Nb impurity in zirconium diboride [P6/mmm, hexagonal] (element-rich limits at μ_i = μ_i(pure element) or where a vacancy formation energy reaches zero, other compounds neglected) was studied in r2SCAN (remark: this method missed its lab check; may not be converged with the cell's size; this route is in doubt), where its equilibrium E_a for Zr-vacancy-assisted diffusion from the ground-state site, Zr-rich equals 11.56 eV and its equilibrium activation energy for diffusion by the Zr vacancy mechanism, relative to its most stable site (B-rich limit) equals 8.36 eV.